First-principles data

Q: What does r2SCAN give for GaAlF6 (space group R32)?
A: The net spin moment is 0.00 Bohr magnetons per atom.

Task: estimate the r2SCAN result for LiTl$_2$CrF$_6$ (lithium thallium chromium fluoride) (space group R-3m) (remark: the magnetic order is undecided).
Answer: net spin moment 0.30 Bohr magnetons per atom

Task: estimate the r²SCAN+D4 result for CAsOF$_7$ (space group Cm).
Answer: net spin moment 0.00 Bohr magnetons per atom

Task: estimate the PBEsol result for VWFeCoSi$_2$ (space group Pmc2$_1$).
Answer: net spin moment 0.00 Bohr magnetons per atom

Q: What does HSE06 give for Ta$_3$O$_6$(BO$_3$) (space group Imma)?
A: The net spin moment is 0.00 Bohr magnetons per atom.

Task: estimate the r2SCAN result for AuAlTe$_2$ (gold aluminum telluride) (space group I-42d).
Answer: net spin moment 0.00 Bohr magnetons per atom

Q: What does r²SCAN+U+rVV10 give for Cr$_3$VO$_6$ (chromium vanadium oxide) (space group R-3)?
A: The net spin moment is 0.00 Bohr magnetons per atom.

Q: What does r2SCAN give for LuNiC$_2$ (lutetium nickel carbide) (space group Cm)?
A: The net spin moment is 0.00 Bohr magnetons per atom.

Q: What does r2SCAN give for Cu$_3$Sn$_2$Si$_3$P$_6$ (space group I-43m)?
A: The net spin moment is 0.00 Bohr magnetons per atom.

Q: What does r²SCAN+rVV10 give for ZrSnSi$_2$Se$_6$ (space group C2)?
A: The net spin moment is 0.00 Bohr magnetons per atom.

Task: estimate the r²SCAN+rVV10 result for gray antimony (Sb).
Answer: net spin moment 0.00 Bohr magnetons per atom

Task: estimate the r²SCAN+U result for NiFeF$_4$ (nickel iron fluoride) (space group Cmmm).
Answer: net spin moment 0.33 Bohr magnetons per atom

Task: estimate the r2SCAN result for LiMg2Cu3 (space group P63/mmc).
Answer: net spin moment 0.00 Bohr magnetons per atom

Q: What does r²SCAN+rVV10 give for Na2GeBrCl3 (space group Cm)?
A: The net spin moment is 0.00 Bohr magnetons per atom.

Task: estimate the PBEsol result for Sr$_2$YbNb$_4$O$_8$Te (space group P2$_1$/m).
Answer: net spin moment 0.00 Bohr magnetons per atom

Task: estimate the r²SCAN+U result for K2ZnV2O7 (space group P42/mnm).
Answer: net spin moment 0.00 Bohr magnetons per atom